We ran PBE0-D3(BJ) on r2SCAN+rVV10 geometries on the reaction Si-O + HCl → Si-Cl + H-O of one molecule with one Si-O bond in borosilicate glass with a 4:15 molar ratio of boron to silicon (model composition Si₃₀B₈O₇₂) (mean over 3 typical bonds) (remark: barely checked against measurements; the glass is a bond-switching model; probably about 0.2 eV too low, to judge by coupled cluster on molecules) and found that its transition-state energy (relative to the free gas and the empty glass) is 1.55 eV and its activation barrier (from the molecule's lowest state beside the bond) is 1.62 eV. We ran r2SCAN+rVV10 on the reaction Ge-Ge + H2O → Ge-OH + H-Ge of one molecule with one Ge-Ge bond in a-GeSe (at one 2.56 Å bond picked as typical, with the attacked Ge bonded to 1 Se and 2 Ge, and the leaving Ge to 1 Se and 3 Ge at angles of 98°, 128° and 132° to the bond) (remark: barely checked against measurements; a learned potential made the glass; probably about 0.2 eV too low, to judge by coupled cluster on molecules; the attacked bond doesn't fully break; includes a lasting rearrangement of the glass) and found that its transition-state energy (relative to the free gas and the empty glass) is 1.60 eV. When the reaction Si-O + NH3 → Si-NH2 + H-O of one molecule with one Si-O bond in a-HfSiO₄ (at one 1.59 Å bond picked as typical, with the attacked Si bonded to 4 O, and the leaving O to 1 Si and 1 Hf at an angle of 157° to the bond) is calculated with PBE0-D3(BJ) on r2SCAN+rVV10 geometries (remark: barely checked against measurements; a learned potential made the glass; probably about 0.2 eV too low, to judge by coupled cluster on molecules; the search is unsure in glasses with a metal; the attacked bond doesn't fully break; a higher saddle may lie on the way), the transition-state energy (relative to the free gas and the empty glass) is 1.55 eV. When the reaction Sn-O + H2O → Sn-OH + H-O of one molecule with one Sn-O bond in a-SnO₂ (at one 1.93 Å bond picked for a low transition state, with the attacked Sn bonded to 5 O, and the leaving O to 2 Sn at an angle of 128° to the bond) is calculated with r2SCAN+rVV10 (remark: barely checked against measurements; a learned potential made the glass; probably about 0.2 eV too low, to judge by coupled cluster on molecules; the search is unsure in glasses with a metal; the attacked bond doesn't fully break), the transition-state energy (relative to the free gas and the empty glass) is -0.55 eV. When the etch step (*Si)2(*SiCl)SnCl + Cl(g) → Sn-Cl-Si, with the radical bridging the two atoms whose bond has parted (Cl• breaking the Sn-Si back bond, from the Sn side; Sn in place of the reacting Si atom) on Si(100)-(2×1):Cl with one Cl on each dimer atom (1.18 nm² cell) is calculated with HSE06-D3(BJ)//r2SCAN+rVV10 (remark: this method missed its lab check on barriers; a barrierless path may exist; its electronic state is in doubt; other bonds change too; semilocal DFT tends to lower or remove radicals' barriers; the saddle may be that of another motion; without the halogen atom's spin-orbit coupling), the transition-state energy (relative to the separated reactants) is -0.17 eV. We ran r2SCAN+rVV10 on the reaction Si-O + HBr → Si-Br + H-O of one molecule with one Si-O bond in OSG network (SiCOH) of composition Si₃₀C₁₀O₅₅H₃₀ with a third as many CH3 groups as silicon atoms (at one 1.63 Å bond picked as typical, with the attacked Si bonded to 3 O and 1 C, and the leaving O to 2 Si at an angle of 144° to the bond) (remark: barely checked against measurements; the glass is a bond-switching model; probably about 0.2 eV too low, to judge by coupled cluster on molecules; the attacked bond doesn't fully break; a higher saddle may lie on the way) and found that its transition-state energy (relative to the free gas and the empty glass) is 1.51 eV and its activation barrier (from the molecule's lowest state beside the bond) is 1.51 eV. We ran r2SCAN on r2SCAN+rVV10 geometries on the reaction Hf-O + HBr → Hf-Br + H-O of one molecule with one Hf-O bond in a-Hf₂Si₂O₅N₂ (at one 2.02 Å bond picked for a low transition state, with the attacked Hf bonded to 3 O and 2 N, and the leaving O to 1 Si and 1 Hf at an angle of 104° to the bond) (remark: barely checked against measurements; a learned potential made the glass; probably about 0.2 eV too low, to judge by coupled cluster on molecules; the search is unsure in glasses with a metal; the attacked bond doesn't fully break) and found that its transition-state energy (relative to the free gas and the empty glass) is 0.99 eV and its activation barrier (from the molecule's lowest state beside the bond) is 0.14 eV. We ran r2SCAN on r2SCAN+rVV10 geometries on the reaction Si-O + HBr → Si-Br + H-O of one molecule with one Si-O bond in amorphous SiOCN with 11% H (modelled as Si40O40N18C10H14) (at one 1.61 Å bond picked as typical, with the attacked Si bonded to 2 O, 1 N and 1 C, and the leaving O to 2 Si at an angle of 152° to the bond) (remark: barely checked against measurements; the glass is a bond-switching model; probably about 0.2 eV too low, to judge by coupled cluster on molecules; the attacked bond doesn't fully break) and found that its transition-state energy (relative to the free gas and the empty glass) is 2.20 eV and its activation barrier (from the molecule's lowest state beside the bond) is 2.40 eV. When the reaction Si-C + HCl → Si-Cl + H-C of one molecule with one Si-C bond in hydrogen-free a-SiOC containing 9 at.% carbon (Si₄₂C₁₀O₆₄ cell) (mean over 3 typical bonds) is calculated with r2SCAN+rVV10 (remark: barely checked against measurements; the glass is a bond-switching model; probably about 0.2 eV too low, to judge by coupled cluster on molecules), the transition-state energy (relative to the free gas and the empty glass) is 3.24 eV and the activation barrier (from the molecule's lowest state beside the bond) is 2.58 eV. When the etch step I(g) → I (on its neighbour Ge), with the surface's Ge-Ge parted (the first reaction of I• near the Ge-Ge back bond of (*Ge)GeI3; once the site has reacted with 2 HI) on Ge(111) with every top Ge atom bearing a single H (1.25 nm² cell) is calculated with HSE06-D3(BJ)//r2SCAN+rVV10 (remark: this method missed its lab check on barriers; a barrierless path may exist; another bond may react more easily; its electronic state is in doubt; semilocal DFT tends to lower or remove radicals' barriers; without the halogen atom's spin-orbit coupling), the transition-state energy (relative to the separated reactants) is -0.48 eV. We ran PBE0-D3(BJ) on r2SCAN+rVV10 geometries on the reaction Se-Se + H2 → Se-H + H-Se of one molecule with one Se-Se bond in amorphous GeSe2 (mean over 2 typical bonds) (remark: barely checked against measurements; a learned potential made the glass; probably about 0.2 eV too low, to judge by coupled cluster on molecules) and found that its transition-state energy (relative to the free gas and the empty glass) is 1.93 eV and its activation barrier (from the molecule's lowest state beside the bond) is 2.00 eV. When the reaction Si-OH + CH3OH → Si-OCH3 + H2O of one molecule with one Si-OH bond in a-SiO₂ (1 OH per 6 Si, Si₃₆O₇₅H₆ supercell) (at one 1.61 Å bond picked for a low transition state, with the attacked Si bonded to 4 O, and the leaving O to 1 H and 1 Si at an angle of 120° to the bond) is calculated with r2SCAN on r2SCAN+rVV10 geometries (remark: barely checked against measurements; the glass is a bond-switching model; probably about 0.2 eV too low, to judge by coupled cluster on molecules), the transition-state energy (relative to the free gas and the empty glass) is 0.82 eV and the activation barrier (from the molecule's lowest state beside the bond) is 0.92 eV.